Computed values

Crystal  Space group  Case  Method  Remark  Result
bare Mo(110) slab  -  reaction Mo(NMe2)4 → C8H23MoN4* + H* (by C-H scission; Mo(NMe2)4 = tetrakis(dimethylamido)molybdenum) at a full inhibitor layer of acetic acid (bound by AcOH → C2H3O* + O* + ½ H2; 3.9 per nm²), 1.54 nm² cell  r2SCAN+rVV10  an unconfirmed saddle  Bader charge of the reacting Mo atom at the transition state 0.57 e; Bader charge of the reacting C atom at the transition state 0.53 e; Bader charge of the reacting H atom at the transition state -0.29 e
Ru  P6$_3$/mmc  freestanding (0001) thin film (t = 0.85 nm), 4 atomic layers  r2SCAN  not checked against measurements  excess energy over the bulk crystal (0 K) 0.565 eV/atom; excess energy per nominal surface area (0 K) 2.85 J/m²
TiO$_2$ (anatase)  -  (100) film at -0.5% biaxial strain, space group Imma  r2SCAN+rVV10  not checked against measurements  share of O in the valence band edge 0.97; share of Ti in the conduction band edge 0.98
extra Cu atom in fluorosilicate glass (SiOF) with 7% F  -  charge 0, mean over cells' lowest sites  HSE06 on r2SCAN geometries  not checked against measurements; the glass is a bond-switching model  solution energy (against a free Cu atom) 0.21 eV
4H-SiC  -  Mo at an interstitial site, net spin 2 μB at charge +2 and 1 μB at charge +1  r2SCAN  the spin is unsure; such values missed their lab check  emission width at 0 K (electron capture at charge +2) 0.36 eV
an N vacancy near the interface of Al2O3 on GaN(0001)  -  3.5 Å into the GaN from interface 2, the N face, (000-1), of GaN against Al2O3, at a site bonded to 4 Ga  r2SCAN  one site in one model; shallow levels aren't counted  stable charge with the Fermi level at the VBM of GaN 3 e; stable charge with the Fermi level at the CBM of GaN 1 e
amorphous MoO$_3$ with an OH density of 4.1 nm⁻², as a model of native Mo oxide  -  inhibitor layer of acetic acid (bound by AcOH + OH* → C2H3O2* + H2O), 1.46 nm² cell, 0.7 molecules per nm²  r2SCAN+rVV10  one patch of a glass that a learned potential made  highest occupied level of the slab (relative to vacuum) -7.95 eV; lowest unoccupied level of the slab (relative to vacuum) -5.62 eV
Ir(111) with one fcc-bound O atom per four top-layer Ir atoms (2×2 periodicity)  -  surface O atom (bonded to 3 Ir, and to Al of the adsorbate; 0.1 Å above the adsorbate-free surface's top heavy atom) beside intact adsorbed AlMe2(OiPr), coverage 0.98 per nm²  r2SCAN on r2SCAN+rVV10 geometries  at best metastable, as a reacted form is lower  Bader charge of O (ground state) -1.10 e; Bader charge of O (with the core hole, counting its charge) -0.79 e